compound  symmetry  system  method  remark  formation enthalpy [eV/atom]  lab value
ordered CdSe0.25Te0.75  R3m  -  DFT-LDA  doubtful: it includes the strain energy of another functional's geometry  -0.26  -
V3Ru  Cmcm  -  GGA-PBEsol  -  -0.28  -
D019 Ti3Al  -  -  DFT-LDA  doubtful: it includes the strain energy of another functional's geometry  -0.28  formation enthalpy -23.5 kcal/mol (298 K)
Mg4ZnSiAl4  Pmma  (2+2) SL  HSE  -  0.05  -
W3Sn  Pm-3n  -  GGA-PBEsol  -  0.32  -
B2 VRu  Pm-3m  -  DFT-LDA  doubtful: it includes the strain energy of another functional's geometry  -0.19  -
RbKH2S2O6  P-1  2 + 2 superlattice  GGA-PBEsol  -  -1.49  -
Hf2InC  R-3m  -  rMS-RPBEl  doubtful: it includes the strain energy of another functional's geometry  -0.75  -